Computed values

[PET-OMAD-S (machine-learned potential)] T2-MgAl2C2 (remark: without LO-TO splitting): highest-frequency Γ mode without LO–TO splitting = 642 cm⁻¹
[r2SCAN] InB4NAs4 (R3m) (remark: without LO-TO splitting): highest-frequency Γ mode without LO–TO splitting = 945 cm⁻¹
[r2SCAN+rVV10] TiTaO4 (I41md): magnetic moment per atom = 0.2 μ_B/atom
[r2SCAN] intermetallic ZrIrCoAl (F-43m): incompressibility = 188 GPa
[r2SCAN] ordered CdS0.5Se0.5 (R3m), (0001) plane strained biaxially by +1.5%: a = 4.311 Å, unit-cell parameter c = 20.57 Å, mass per unit volume = 5.054 g/cm^3, average nearest-neighbor distance ⟨d_NN⟩ = 2.587 Å, shortest S–neighbor distance in the first coordination shell = 2.553 Å, maximum distance from S to its first-shell neighbors = 2.595 Å
[r2SCAN] Zn5Hg2S6Se (Imm2): volume = 22 Å³/atom
[r2SCAN] intermetallic ScAgCuIn (F-43m), (001) plane strained biaxially by +2%, remaining dimensions unchanged: average nearest-neighbor distance ⟨d_NN⟩ = 2.881 Å, shortest Sc–neighbor distance in the first coordination shell = 2.881 Å, maximum distance from Sc to its first-shell neighbors = 2.881 Å
[PBEsol] calcium palladium phosphide CaPd2P4 (I4/mmm), in the BaPd2P4 lattice: density of states N(E) averaged over approximately E_F ± 0.2 eV = 0.270 states/eV per atom
[r2SCAN] calcium pyrophosphate (Ca2P2O7) (C2/m): average Ca-site bond length (6 nearest neighbors) = 2.349 Å
[GAM] Li3VSe2Te2 (Cmm2): ΔE_f = -0.6 eV per atom
[r2SCAN] cesium potassium bromide CsK2Br3 (Immm), at p = 4 GPa: volume = 34 Å³/atom
[HSE06] ScSbCr2O6 (R3) (remark: not the ground state): maximum local spin moment = 2.601 μB